Crystal; Symmetry; Functional; ΔEf [eV atom⁻¹]
triclinic ZnBeSi2Sb3P; P1; HSE06 hybrid DFT; -0.07
FrAuSe; Cmcm; DFT-LDA; -0.66